| compound | space group | functional | density of states at the Fermi level [per eV per atom] |
|---|---|---|---|
| La2Zn3Si6 (lanthanum zinc silicide) | Cmcm | r2SCAN | 0.24 |
| HfNbZn2 | P4/mmm | r2SCAN | 0.51 |
| DyZn intermetallic | Pm-3m | r2SCAN | 1.06 |
| YSe3 (yttrium selenide) | Cmcm | r2SCAN+rVV10 | 0.18 |
| Y2Mg3In4 intermetallic | Cmce | r2SCAN | 0.46 |
| PdAg2Au8 | C2/m | r2SCAN | 0.28 |
| Ir2Y2Si2C | C2/m | r2SCAN | 0.40 |
| Na3CePa2Se6 (sodium cerium protactinium selenide) | C2/m | r2SCAN+rVV10 | 0.31 |
| Hf5Ru4Ir intermetallic | P4/mmm | r2SCAN | 0.30 |
| La3Cu2Te7 (lanthanum copper telluride) | Ama2 | r2SCAN+rVV10 | 0.073 |
| HfMn2Al10 | Cmcm | r2SCAN | 0.48 |
| Ir3Sn7 intermetallic | Im-3m | r2SCAN | 0.090 |
| Y2Ni3Ga4Al intermetallic | P-4m2 | r2SCAN | 0.53 |
| SnAs3 (tin arsenide) | Pmm2 | r2SCAN | 0.33 |
| La2Rh3PdP4 | P-4m2 | r2SCAN | 0.48 |
| ReAg3Br6Cl2 | C2/m | r2SCAN+rVV10 | 0.38 |
| Mg4PdCu | I422 | r2SCAN | 0.41 |
| NiCuGa2 intermetallic | Pnma | r2SCAN | 0.27 |
| YbOsB4 | Pbam | r2SCAN | 0.38 |
| ScCoNiGa intermetallic | F-43m | r2SCAN | 0.35 |
| La2Ni9Ga intermetallic | Cmmm | r2SCAN | 0.71 |
| Ti2MnPt intermetallic | P4/mmm | r2SCAN | 0.60 |
| ZrTa14Nb intermetallic | Cmmm | r2SCAN | 1.35 |
| Mg2RhBi5 | Cmcm | r2SCAN+rVV10 | 0.42 |